Formula & Functional & Remark & log10 of the forward rate constant in s⁻¹ at 200 °C & log10 of the forward rate constant in s⁻¹ at 300 °C & log10 of the forward rate constant in s⁻¹ at 400 °C & log10(k_rev/s⁻¹) at 300 °C, per site at unit coverages \\
\hline
surface reaction CHC_ads → CH_ads + C_ads over Ru(0001) & harmonic transition-state theory on RPBE//rev-vdW-DF2 & - & 2.0 & 3.9 & 5.2 & 1.5 \\
the reaction Mo(CH2CHCH2)(CO)* → Mo(CO)* + CH2CHCH2* on Mo(111) & harmonic transition-state theory on RPBE//rev-vdW-DF2 & the saddle has no imaginary mode on a rigid slab; DFT didn't follow the whole path & 5.0 & 6.4 & 7.5 & 9.1 \\